1. Li$_2$H$_2$OS (Pm): PBE+D3(BJ) heat of formation -1.1 eV per atom
2. Ca-Mg-Nb compound CaMg$_{14}$Nb (P$\bar{6}$m2): PET-OMAD-S (machine-learned potential) heat of formation 0.1 eV per atom